DFT results

| compound | symmetry | theory | result |
|---|---|---|---|
| LaRh6Sn3Si | P-6m2 | r²SCAN | Rh–Si nearest-neighbor distance 2.42 Å; Rh–Sn nearest-neighbor distance 2.64 Å; La–Sn nearest-neighbor distance 3.23 Å |
| Ti2Ru3Ga | P-3m1 | r²SCAN | shear elastic modulus 102 GPa; elastic modulus 267 GPa; Poisson ratio (ν) 0.31; calculated density 9.23 g/cm³; bulk modulus −V(∂P/∂V) 231 GPa; universal anisotropy factor A_U 0.02 |
| Cs3CuZn2F9 | C2/m | r2SCAN+U | abs(C_Q) for Zn 18.8 MHz; max. NQR freq. (Zn) 5.64 MHz |
| Y2Mg3Ni2 | Cmmm | r²SCAN | mean net atomic charge of Y from Bader analysis 1.48 e; mean net atomic charge of Mg from Bader analysis 0.14 e; mean net atomic charge of Ni from Bader analysis -1.68 e |